Computed values

Crystal & Space group & System & Method & Remark & Lowest plasmon excitation energy (polarization-averaged or polarized along the best-conducting direction) [eV] \\
\hline
TiPd₈ & I4/mmm, tetragonal & - & r2SCAN, for the best-conducting or the mean polarisation & - & 8.43 \\
ordered W₀.₈Mo₀.₂ & I4/m, tetragonal & wavelength: 633, thickness: 10 & r2SCAN, for the best-conducting or the mean polarisation & - & 10.48 \\
YSeS & P4/nmm & - & r2SCAN, for the best-conducting or the mean polarisation & - & 2.59 \\
Li₃SbTe₈ & I4/mmm, tetragonal & - & r2SCAN+rVV10, for the best-conducting or the mean polarisation & - & 3.89 \\
CaAu₂ & P6/mmm, hexagonal & wavelength: 633, thickness: 10 & PBEsol, for the best-conducting or the mean polarisation & - & 7.98 \\
Mg₃Cu₂Sn₃ & Imm2, orthorhombic & - & r2SCAN, for the best-conducting or the mean polarisation & - & 13.33 \\
ThSbTe & P4/nmm, tetragonal & - & r2SCAN, for the best-conducting or the mean polarisation & - & 16.26 \\
ScAlB4 & Immm & - & r2SCAN, for the best-conducting or the mean polarisation & above a zero of ε1 at 1.89 eV that is too damped to count & 20.42 \\
Pd₄HgIn₃ & Im-3m, cubic & - & r2SCAN, for the best-conducting or the mean polarisation & - & 11.16 \\
Li₃Cu₆Cl₅ & P4/mmm, tetragonal & - & r2SCAN, for the best-conducting or the mean polarisation & above a zero of ε1 at 1.26 eV that is too damped to count & 17.55 \\
LiInI & Cmcm & wavelength: 610, thickness: 10 & r2SCAN+rVV10, for the best-conducting or the mean polarisation & - & 3.67 \\
InThSe & P4/nmm, tetragonal & wavelength: 633, thickness: 10 & r2SCAN, for the best-conducting or the mean polarisation & - & 13.61 \\
ThNi2P2 & P4/nmm & - & r2SCAN, for the best-conducting or the mean polarisation & above a zero of ε1 at 1.07 eV that is too damped to count & 17.89 \\
SrPt₂Ge₂ & I4/mmm, tetragonal & wavelength: 633, thickness: 10 & PBE, for the best-conducting or the mean polarisation & - & 13.58 \\
BaPtSn & P-6m2, hexagonal & wavelength: 532, thickness: 10 & PBEsol, for the best-conducting or the mean polarisation & - & 10.72 \\
SrLaCdH & P4/nmm, tetragonal & wavelength: 633, thickness: 10 & r2SCAN, for the best-conducting or the mean polarisation & - & 8.16 \\
MgAg₆Sn & Fm-3m, cubic & - & r2SCAN, for the best-conducting or the mean polarisation & - & 8.71 \\
TaWAl₆ & P4/mmm, tetragonal & wavelength: 633, thickness: 10 & r2SCAN, for the best-conducting or the mean polarisation & - & 18.83 \\
Li4Pd2SiAs & P-4m2 & - & r2SCAN, for the best-conducting or the mean polarisation & - & 2.56 \\
1T-tantalum carbosulfide & - & - & r2SCAN, for the best-conducting or the mean polarisation & - & 1.90 \\
Y₃GeC & Pm-3m, cubic & - & r2SCAN, for the best-conducting or the mean polarisation & above a zero of ε1 at 0.66 eV that is too damped to count & 10.47 \\
NaLi₂Ge & Fm-3m, cubic & - & r2SCAN, for the best-conducting or the mean polarisation & - & 2.12 \\
SrMoO₂N & Pmma, orthorhombic & - & r2SCAN, for the best-conducting or the mean polarisation & - & 2.08 \\
LuYRh₄ & F-43m, cubic & - & r2SCAN+rVV10, for the best-conducting or the mean polarisation & - & 10.03 \\